First-principles data

LaCoIr in Imma, orthorhombic, at 5 gigapascals / MACE-MPA-0 (machine-learned potential) (remark: without LO-TO splitting) / top optical phonon 205 cm⁻¹
ZrPd₅Ga in P4/mmm, tetragonal, uniaxial strain ∥ [001]: +1% / r2SCAN / lattice constant a 4.003 Å / lattice constant c 7.047 Å / density 10.19 g/cm³ / mean distance to the nearest neighbour 2.607 Å / shortest distance from Ga to its first shell of neighbours 2.521 Å / longest distance from Ga to its first shell of neighbours 2.521 Å